Relaxed structures from a DFT study of CHCHCCHCHC adsorbed on Rh(100)

They can include metastable forms and reference structures, such as a clean host or a free molecule. Learned potentials proposed many of the starting structures, and made any amorphous part.

A slab (C6H4Rh80), relaxed in rev-vdW-DF2 with the first 48 atoms held:
90
Lattice="10.7803 0 0 0 10.7803 0 0 0 25" pbc="T T F"
Rh 0 0 6
Rh 2.695 0 6
Rh 5.39 0 6
Rh 8.085 0 6
Rh 0 2.695 6
Rh 2.695 2.695 6
Rh 5.39 2.695 6
Rh 8.085 2.695 6
Rh 0 5.39 6
Rh 2.695 5.39 6
Rh 5.39 5.39 6
Rh 8.085 5.39 6
Rh 0 8.085 6
Rh 2.695 8.085 6
Rh 5.39 8.085 6
Rh 8.085 8.085 6
Rh 1.347 1.347 7.906
Rh 4.043 1.347 7.906
Rh 6.738 1.347 7.906
Rh 9.433 1.347 7.906
Rh 1.347 4.043 7.906
Rh 4.043 4.043 7.906
Rh 6.738 4.043 7.906
Rh 9.433 4.043 7.906
Rh 1.347 6.738 7.906
Rh 4.043 6.738 7.906
Rh 6.738 6.738 7.906
Rh 9.433 6.738 7.906
Rh 1.347 9.433 7.906
Rh 4.043 9.433 7.906
Rh 6.738 9.433 7.906
Rh 9.433 9.433 7.906
Rh 0 0 9.811
Rh 2.695 0 9.811
Rh 5.39 0 9.811
Rh 8.085 0 9.811
Rh 0 2.695 9.811
Rh 2.695 2.695 9.811
Rh 5.39 2.695 9.811
Rh 8.085 2.695 9.811
Rh 0 5.39 9.811
Rh 2.695 5.39 9.811
Rh 5.39 5.39 9.811
Rh 8.085 5.39 9.811
Rh 0 8.085 9.811
Rh 2.695 8.085 9.811
Rh 5.39 8.085 9.811
Rh 8.085 8.085 9.811
Rh 1.351 1.338 11.726
Rh 4.053 1.343 11.75
Rh 6.726 1.348 11.743
Rh 9.429 1.353 11.715
Rh 1.339 4.043 11.72
Rh 4.043 4.047 11.749
Rh 6.731 4.037 11.744
Rh 9.424 4.051 11.735
Rh 1.341 6.742 11.739
Rh 4.035 6.739 11.717
Rh 6.755 6.711 11.715
Rh 9.43 6.741 11.744
Rh 4.028 9.449 11.716
Rh 6.751 9.448 11.678
Rh 9.445 9.432 11.736
Rh 1.358 9.415 11.754
Rh 10.765 0.012 13.549
Rh 2.68 2.694 13.547
Rh 10.777 2.695 13.547
Rh 5.477 8.084 13.527
Rh 2.652 0.03 13.556
Rh 5.39 2.707 13.566
Rh 8.087 2.692 13.552
Rh 2.681 5.405 13.612
Rh 8.066 5.385 13.562
Rh 10.775 5.383 13.553
Rh 0.002 8.083 13.564
Rh 8.082 8.099 13.628
Rh 8.08 10.767 13.609
Rh 5.337 5.441 13.671
Rh 2.689 8.124 13.699
Rh 5.33 0.036 13.762
C 6.775 9.446 14.557
C 3.963 5.881 15.147
C 4.272 8.382 15.063
C 3.626 7.222 15.592
C 6.008 10.023 15.645
C 4.622 9.661 15.682
H 3.87 5.096 15.917
H 3.949 10.146 16.399
H 6.429 10.736 16.36
H 3.033 7.316 16.515

A slab (C6H4Rh80), relaxed in rev-vdW-DF2 with the first 48 atoms held:
90
Lattice="10.7803 0 0 0 10.7803 0 0 0 25" pbc="T T F"
Rh 0 0 6
Rh 2.695 0 6
Rh 5.39 0 6
Rh 8.085 0 6
Rh 0 2.695 6
Rh 2.695 2.695 6
Rh 5.39 2.695 6
Rh 8.085 2.695 6
Rh 0 5.39 6
Rh 2.695 5.39 6
Rh 5.39 5.39 6
Rh 8.085 5.39 6
Rh 0 8.085 6
Rh 2.695 8.085 6
Rh 5.39 8.085 6
Rh 8.085 8.085 6
Rh 1.347 1.347 7.906
Rh 4.043 1.347 7.906
Rh 6.738 1.347 7.906
Rh 9.433 1.347 7.906
Rh 1.347 4.043 7.906
Rh 4.043 4.043 7.906
Rh 6.738 4.043 7.906
Rh 9.433 4.043 7.906
Rh 1.347 6.738 7.906
Rh 4.043 6.738 7.906
Rh 6.738 6.738 7.906
Rh 9.433 6.738 7.906
Rh 1.347 9.433 7.906
Rh 4.043 9.433 7.906
Rh 6.738 9.433 7.906
Rh 9.433 9.433 7.906
Rh 0 0 9.811
Rh 2.695 0 9.811
Rh 5.39 0 9.811
Rh 8.085 0 9.811
Rh 0 2.695 9.811
Rh 2.695 2.695 9.811
Rh 5.39 2.695 9.811
Rh 8.085 2.695 9.811
Rh 0 5.39 9.811
Rh 2.695 5.39 9.811
Rh 5.39 5.39 9.811
Rh 8.085 5.39 9.811
Rh 0 8.085 9.811
Rh 2.695 8.085 9.811
Rh 5.39 8.085 9.811
Rh 8.085 8.085 9.811
Rh 1.354 1.343 11.738
Rh 4.045 1.345 11.744
Rh 9.44 1.345 11.717
Rh 6.721 1.374 11.715
Rh 1.356 4.042 11.719
Rh 4.051 4.034 11.735
Rh 6.745 4.047 11.744
Rh 9.433 4.037 11.749
Rh 1.345 6.747 11.726
Rh 4.047 6.733 11.715
Rh 6.75 6.737 11.742
Rh 9.423 6.742 11.75
Rh 4.031 9.433 11.736
Rh 6.724 9.418 11.678
Rh 9.447 9.416 11.716
Rh 1.337 9.451 11.754
Rh 7.998 0 13.528
Rh 0.015 5.391 13.547
Rh 2.698 5.39 13.547
Rh 2.71 8.073 13.548
Rh 2.693 0.002 13.563
Rh 0.015 2.68 13.612
Rh 2.7 2.702 13.552
Rh 5.409 2.7 13.562
Rh 5.389 5.392 13.551
Rh 8.085 5.377 13.565
Rh 0.043 8.055 13.556
Rh 5.395 8.098 13.609
Rh 5.393 10.767 13.628
Rh 8.139 2.644 13.672
Rh 0.007 10.741 13.698
Rh 8.144 8.048 13.761
C 6.7 9.42 14.557
C 9.514 2.202 15.147
C 9.204 10.482 15.062
C 9.85 0.86 15.592
C 7.468 8.842 15.645
C 8.854 9.202 15.68
H 9.607 2.987 15.918
H 7.046 8.13 16.361
H 9.527 8.716 16.396
H 10.443 0.765 16.515

A slab (C6H4Rh80), relaxed in rev-vdW-DF2 with the first 48 atoms held:
90
Lattice="10.7803 0 0 0 10.7803 0 0 0 25" pbc="T T F"
Rh 0 0 6
Rh 2.695 0 6
Rh 5.39 0 6
Rh 8.085 0 6
Rh 0 2.695 6
Rh 2.695 2.695 6
Rh 5.39 2.695 6
Rh 8.085 2.695 6
Rh 0 5.39 6
Rh 2.695 5.39 6
Rh 5.39 5.39 6
Rh 8.085 5.39 6
Rh 0 8.085 6
Rh 2.695 8.085 6
Rh 5.39 8.085 6
Rh 8.085 8.085 6
Rh 1.347 1.347 7.906
Rh 4.043 1.347 7.906
Rh 6.738 1.347 7.906
Rh 9.433 1.347 7.906
Rh 1.347 4.043 7.906
Rh 4.043 4.043 7.906
Rh 6.738 4.043 7.906
Rh 9.433 4.043 7.906
Rh 1.347 6.738 7.906
Rh 4.043 6.738 7.906
Rh 6.738 6.738 7.906
Rh 9.433 6.738 7.906
Rh 1.347 9.433 7.906
Rh 4.043 9.433 7.906
Rh 6.738 9.433 7.906
Rh 9.433 9.433 7.906
Rh 0 0 9.811
Rh 2.695 0 9.811
Rh 5.39 0 9.811
Rh 8.085 0 9.811
Rh 0 2.695 9.811
Rh 2.695 2.695 9.811
Rh 5.39 2.695 9.811
Rh 8.085 2.695 9.811
Rh 0 5.39 9.811
Rh 2.695 5.39 9.811
Rh 5.39 5.39 9.811
Rh 8.085 5.39 9.811
Rh 0 8.085 9.811
Rh 2.695 8.085 9.811
Rh 5.39 8.085 9.811
Rh 8.085 8.085 9.811
Rh 9.46 1.329 11.686
Rh 1.365 1.351 11.719
Rh 4.063 1.376 11.743
Rh 6.75 1.361 11.725
Rh 1.328 4.048 11.729
Rh 9.423 4.049 11.731
Rh 4.025 4.059 11.719
Rh 6.732 4.067 11.742
Rh 1.313 6.739 11.735
Rh 4.027 6.752 11.725
Rh 1.356 9.429 11.724
Rh 4.056 9.434 11.74
Rh 6.739 9.449 11.737
Rh 9.442 9.423 11.713
Rh 6.727 6.749 11.76
Rh 9.398 6.711 11.751
Rh 2.702 0.011 13.548
Rh 5.383 0.05 13.542
Rh 8.125 0.016 13.521
Rh 0.023 2.677 13.538
Rh 2.614 5.4 13.542
Rh 0.019 10.776 13.542
Rh 8.203 2.618 13.604
Rh 2.703 2.702 13.551
Rh 10.717 5.384 13.568
Rh 2.681 8.096 13.551
Rh 8.134 8.122 13.602
Rh 10.766 8.082 13.55
Rh 5.413 2.757 13.662
Rh 5.183 5.448 13.651
Rh 5.35 8.169 13.695
Rh 7.901 5.365 13.904
C 7.181 3.676 14.754
C 6.914 8.52 15.116
C 6.412 6.056 15.227
C 6.048 3.682 15.611
C 6.185 7.424 15.635
H 6.931 9.46 15.685
C 5.576 5.029 15.793
H 5.801 2.87 16.303
H 4.767 5.266 16.494
H 5.533 7.575 16.511

A slab (C6H4Rh80), relaxed in rev-vdW-DF2 with the first 48 atoms held:
90
Lattice="10.7803 0 0 0 10.7803 0 0 0 25" pbc="T T F"
Rh 0 0 6
Rh 2.695 0 6
Rh 5.39 0 6
Rh 8.085 0 6
Rh 0 2.695 6
Rh 2.695 2.695 6
Rh 5.39 2.695 6
Rh 8.085 2.695 6
Rh 0 5.39 6
Rh 2.695 5.39 6
Rh 5.39 5.39 6
Rh 8.085 5.39 6
Rh 0 8.085 6
Rh 2.695 8.085 6
Rh 5.39 8.085 6
Rh 8.085 8.085 6
Rh 1.347 1.347 7.906
Rh 4.043 1.347 7.906
Rh 6.738 1.347 7.906
Rh 9.433 1.347 7.906
Rh 1.347 4.043 7.906
Rh 4.043 4.043 7.906
Rh 6.738 4.043 7.906
Rh 9.433 4.043 7.906
Rh 1.347 6.738 7.906
Rh 4.043 6.738 7.906
Rh 6.738 6.738 7.906
Rh 9.433 6.738 7.906
Rh 1.347 9.433 7.906
Rh 4.043 9.433 7.906
Rh 6.738 9.433 7.906
Rh 9.433 9.433 7.906
Rh 0 0 9.811
Rh 2.695 0 9.811
Rh 5.39 0 9.811
Rh 8.085 0 9.811
Rh 0 2.695 9.811
Rh 2.695 2.695 9.811
Rh 5.39 2.695 9.811
Rh 8.085 2.695 9.811
Rh 0 5.39 9.811
Rh 2.695 5.39 9.811
Rh 5.39 5.39 9.811
Rh 8.085 5.39 9.811
Rh 0 8.085 9.811
Rh 2.695 8.085 9.811
Rh 5.39 8.085 9.811
Rh 8.085 8.085 9.811
Rh 1.334 1.346 11.696
Rh 4.041 1.343 11.722
Rh 9.405 1.348 11.732
Rh 6.739 1.352 11.745
Rh 4.039 4.038 11.727
Rh 9.431 4.046 11.724
Rh 1.355 4.051 11.717
Rh 1.346 6.742 11.731
Rh 4.045 6.736 11.722
Rh 6.748 6.718 11.733
Rh 9.439 6.74 11.732
Rh 1.339 9.437 11.735
Rh 4.041 9.425 11.709
Rh 6.746 9.426 11.729
Rh 6.736 4.027 11.752
Rh 9.445 9.444 11.754
Rh 5.341 2.683 13.547
Rh 0.021 5.401 13.541
Rh 2.702 5.395 13.547
Rh 5.373 5.396 13.543
Rh 2.705 8.087 13.545
Rh 5.388 8.082 13.545
Rh 8.04 10.73 13.547
Rh 5.367 10.76 13.543
Rh 2.695 0.014 13.595
Rh 0.031 2.746 13.618
Rh 2.67 2.694 13.628
Rh 8.13 5.371 13.649
Rh 8.082 8.049 13.556
Rh 0.007 8.082 13.556
Rh 7.985 2.589 13.755
Rh 10.721 10.75 13.768
C 1.406 1.361 14.544
C 9.653 2.301 15.172
C 7.975 4.194 15.247
C 0.714 0.715 15.636
C 10.1 1.012 15.717
C 8.634 3.069 15.813
H 7.117 4.544 15.846
H 1.191 0 16.312
H 9.471 0.472 16.436
H 8.198 2.647 16.731
